- low-density a-InGaZnO4 model with ρ = 5.24 g·cm⁻³, Ga atom (bonded to 4 O at 1.81 to 1.85 Å), quenched sample no. 5, free of defects: r2SCAN meta-GGA (remark: such values missed their lab check; a learned potential made the glass) NQCC C_Q for Ga-71 12.8 MHz, quadrupole asymmetry parameter η 0.68
- Ru(0001) slab with an ordered (2×2) overlayer of O adatoms in threefold hcp positions (¼ monolayer), surface Ru atom (bonded to 9 Ru, and to C of the adsorbate; 1.2 Å below the adsorbate-free surface's top heavy atom; one of 2 alike) beside intact adsorbed MgCp2, adsorbed at an areal density of 0.99/nm²: PBEsol ΔSCF on r2SCAN+rVV10 geometries (remark: its lab check passed, but had no case like this; partly dissociated, with a bond stretched by over 18%) Ru 3d5/2 core-electron binding energy (CEBE) from EF on a scale anchored to one measured line 279.66 eV, binding energy offset of the ruthenium 3d5/2 photoemission peak from the substrate's own peak -0.33 eV
- the gas-phase reaction HfEt4 + H2O → HfEt3(OH) + C2H6: ωB97M-V//PBE0-D3(BJ) (remark: not checked against measurements; the reactants first form a complex; the barrier from the reactants' complex may be much higher) enthalpy of activation, ΔH‡, at T = 298 K for a single step, with separated reactants as the zero of enthalpy -21.9 kJ/mol, Δ‡G (one step, 298 K, 1 bar, from separated reactants) 31 kJ/mol, Δ‡G (one step, 500 K, 1 bar, from separated reactants) 66 kJ/mol, Δ‡G (one step, 700 K, 1 bar, from separated reactants) 99 kJ/mol
- [Zn(NO2)(H2O)4]⁺ cation in water, distorted octahedral, singlet, ligand bound by 2 O; ligand, in any protonation state: nitrite: ωB97M-V/SMD//B3LYP-D4 with no outer waters E(HOMO) -10.199 eV, lowest unoccupied molecular orbital (LUMO) energy (state may be diffuse) 0.422 eV, ΔG_solv (implicit solvent) -397.3 kJ/mol, dipole moment about the center of mass 16.43 D
- tetragonal Pt5HgP (P4/mmm), geometry optimized at the r²SCAN level: LAK + Boltzmann transport with a constant relaxation time (remark: the same calculation in r2SCAN missed its lab check on Hall coefficients for a constant mean free path; a component's sign depends on the scattering that is assumed) low-field ordinary Hall constant at 295 K for a field applied along the a direction (positive if hole-like) 0.381 ×10⁻¹⁰ m³/C, initial slope dρ_H/dB of the ordinary Hall resistivity at 295 K for B ∥ c (negative if electron-like) -0.277 ×10⁻¹⁰ m³/C, ordinary ⟨RH⟩ (295 K, B → 0, orientation average) 0.162 ×10⁻¹⁰ m³/C
- wurtzite beryllium oxide (P63mc), carbon on the oxygen site: DD-RSH-CAM (remark: this charge state isn't settled) closest carbon–beryllium distance, charge state -2 1.66 Å, distance of the C atom from the lattice site, charge -2 0.12 Å
- gas-phase dissociative electron attachment e⁻ + SnEt3Cl → SnEt3⁻ + Cl: PBE0-D3(BJ)//ωB97X-D3(BJ) (remark: not checked against measurements) minimum energy thermochemically required for the reaction at 0 K 2.74 eV
- dissociation of GeCl2I2 into GeClI2 and Cl in the gas phase: B2GP-PLYP-D3(BJ)//ωB97X-D3(BJ) (remark: not checked against measurements) bond dissociation energy at 0 K 3.55 eV
- amorphous Ga-Zn oxide (Ga:Zn = 1:1), H atom (neighbours Ga at 1.70 Å (which has 3 O), Zn at 1.70 Å (3 O); nearest O at 2.61 and 2.76 Å) at an O vacancy holding one H (charge 0; as H on metal; the missing O was bonded to 2 Ga and 2 Zn; nearest metals Zn at 1.9 Å, Ga at 2.1 Å, Ga at 2.1 Å, Zn at 2.3 Å and Zn at 3.2 Å): HSE06 on r2SCAN geometries (remark: not checked against measurements; a learned potential made the glass; this form is never the stable one in HSE06) ¹H Fermi contact hyperfine coupling 24.8 MHz, A_min(¹H) (hyperfine principal value of smallest magnitude) 22.0 MHz, ¹H A-tensor principal value (middle by absolute value) 22.3 MHz, largest-magnitude eigenvalue of the ¹H hyperfine matrix 30.2 MHz
- oxidative addition reaction RuCl2(CO)2 + Si2H6 → Ru(SiH3)2Cl2(CO)2 in the gas phase: r2SCAN-D4//ωB97X-D3(BJ) (remark: the same calculation in ωB97M-V missed its lab check on transition metals' reaction enthalpies; a species has a lower, rearranged form; the path may end in a higher isomer of the product; a species is a high-lying triplet, not what would really form) enthalpy change of the reaction at 298 K 29.5 kJ/mol
- dissociation of adsorbed CH2CH into adsorbed C2H2 and H on Mo/N-terminated β-Mo2N(001): harmonic transition-state theory on r2SCAN+rVV10//rev-vdW-DF2 (remark: the same calculation in rev-vdW-DF2 missed its lab check on barriers) log₁₀ of the forward rate constant kf (s⁻¹) at 200 °C 9.6, log₁₀ of the forward rate constant kf (s⁻¹) at 300 °C 10.2, log₁₀ of the forward rate constant kf (s⁻¹) at 400 °C 10.7, base-10 logarithm of the per-site reverse rate constant in s⁻¹ at 300 °C and unit coverages 9.1
- dissociative electron attachment to gas-phase ZrClBr yielding Cl⁻ and ZrBr: ωB97M-V//ωB97X-D3(BJ) (remark: not checked against measurements; a ground state's spin is unsure) minimum energy thermochemically required for the reaction at 0 K 1.77 eV
- O-doped wurtzite Al0.75Sc0.25N with O on 6.25% of anion sites and charge-compensating vacancies on 2.08% of cation sites, (0001)-oriented film at +2% biaxial strain, single Al35Sc12N45O3 special quasirandom structure: r2SCAN+rVV10 crystal volume per cation-sublattice site 22.90 Å³, c/a lattice parameter ratio 1.491, average internal parameter u 0.4022, average in-plane stress (positive = tensile, negative = compressive) 6.3 GPa
- AlCl2I* ⟶ AlClI* + Cl* at the Al-terminated (110) facet of γ-phase TiAl: optB88-vdW//rev-vdW-DF2 (remark: the same calculation in rev-vdW-DF2 missed its lab check) activation barrier relative to the adsorbed reactant 0.17 eV, Ea,app (from the gas-phase reactant) -1.92 eV
- HfO2/SiO2 doped with Al on (001)-oriented Si, O atom (bonded to 2 Si at 1.61 Å with an angle of 141°; 3.0 Å into the amorphous SiO2 from the Si/SiO2 interface at the channel's upper face) in a stack: PBEsol ΔSCF on HSE06 geometries (remark: atoms' shifts narrowly missed their lab check; one small model of the interface) ΔEB(O 1s) relative to the average inside the amorphous SiO2 on the upper channel face -0.10 eV, initial-state contribution to the O 1s core-level shift relative to the mean line position inside the amorphous SiO2 on the upper face of the channel -0.16 eV, final-state shift ΔE_final(O 1s) from the mean line inside the a-SiO2 on the upper channel surface 0.06 eV
- clean and atomically smooth fcc Cu(110) surface, in-plane cell area 108 Å²: r2SCAN + Boltzmann transport (remark: this method missed its lab check) diffuse scattering fraction 1 - p (0 for specular scattering) 0.110, ⟨Δρ·d⟩ per surface, average over current directions, thick film 1.45 μΩ cm nm, surface-scattering contribution to the resistivity–thickness product per surface, thick-film limit, current along [1-10] 0.42 μΩ cm nm, surface-scattering contribution to the resistivity–thickness product per surface, thick-film limit, current along [001] 2.47 μΩ cm nm, fraction of drift momentum lost in electron scattering, 1 - p, before relaxation (0 if specular) 0.114, Δρ·d per surface, thick-film limit, p = 0 13.15 μΩ cm nm
- wurtzite AlN with Mg on 4.17% of the cation sites and O on 4.17% of the anion sites, stress-free, one quasi-random Al46Mg2N46O2 cell, single domain: HSE06 hybrid DFT (remark: not checked against measurements) 33 component of the piezoelectric stress tensor e 1.57 C/m2, 31 component of the piezoelectric stress tensor e -0.61 C/m2, 15 component of the piezoelectric stress tensor e -0.33 C/m2, effective e31 of a clamped film -1.09 C/m2
- reaction 2 Ir(CH2CHCH2)(CO)3(g) + 9 AlH(CH3)2(g) → Ir2Al9(s) + 12 C2H2(g) + 6 CO(g) + 49/2 H2(g): r2SCAN+rVV10//rev-vdW-DF2 (remark: this method missed its lab check, putting depositions too far uphill) electronic contribution to the reaction energy 32.08 eV, reaction free energy ΔG(T = 200 °C, pi = 1 bar for each gas) 10.82 eV, reaction free energy ΔG(T = 300 °C, pi = 1 bar for each gas) 7.25 eV, reaction free energy ΔG(T = 400 °C, pi = 1 bar for each gas) 3.65 eV
- a-InGaZnO (In:Ga:Zn = 1:2:1), O atom (bonded to 1 Ga and 2 Zn; 3.48 Å from the defect) at an O vacancy holding two H (charge 0; as two H on metals; the missing O was bonded to 1 In, 2 Ga and 1 Zn; nearest metals Zn at 1.9 Å, Ga at 2.0 Å, In at 2.2 Å, Ga at 3.0 Å and Ga at 3.2 Å): LAK on r2SCAN geometries (remark: such values missed their lab check; a learned potential made the glass; includes a lasting rearrangement of the glass) ¹⁷O QCC (C_Q) 3.24 MHz
- wurtzite ZnO (P63mc), F on O's site next to N on O's site, charge +1, spin 1/2, about Cs symmetry, nucleus: Zn with 1 N at 1.94 Å and 3 O at 1.98 to 1.99 Å, 1.94 Å from the atom with the most spin: DD-PBE0 on HSE06 geometries quadrupole coupling constant of ⁶⁷Zn -13.9 MHz, integrated spin magnetization in the atom's Voronoi volume 0.012 electrons
- P42/mnm SnO2 with [Ta_Sn] = 1.1×10²¹ cm⁻³ (4.17% of Sn sites), periodic charge-neutral doping, pristine r2SCAN lattice constants, SOC not included: HSE06 on r2SCAN geometries (remark: this method missed its lab check) conductivity effective mass along c (pristine host, rigid-band model, same electron density) 0.338 m0, optical effective mass perpendicular to the c axis (undoped host, rigid bands, same electron concentration) 0.416 m0
- O vacancy at the 180° domain wall on (010) in polar orthorhombic (Pca2₁) HfO2, with the tetragonal pattern reversed and the polar layers in register, which is locally Pbca, charge +2, defect at (0.25, 0.25, 0.25) of the non-polar parent's cell, 4-fold O site, one defect per 53 Å² of wall, wall moving with oxygen staying in its cation tetrahedron: PBEsol on r2SCAN+rVV10 geometries (remark: not checked against measurements; a lower path may be missing; a lower form on the path isn't counted; a well on the path isn't counted; uncorrected for its images' field, which can attract the wall) Ea for the wall step through the defect, easier direction 1.271 eV, harder-direction activation barrier for a domain-wall step across the defect 1.316 eV
- L12-ordered CuAu3: r2SCAN + SOC + Boltzmann transport (remark: the same calculation in r2SCAN missed its lab check) intrinsic (phonon-limited) resistivity ρ at 295 K 6.13 μΩ cm, intrinsic (phonon-limited) resistivity ρ at 373 K 7.76 μΩ cm, intrinsic (phonon-limited) resistivity ρ at 673 K 13.7 μΩ cm
- gas-phase dissociation IrCp2 → IrCp + Cp: ωB97M-V//ωB97X-D3(BJ) (remark: not checked against measurements) bond dissociation energy at 0 K 4.57 eV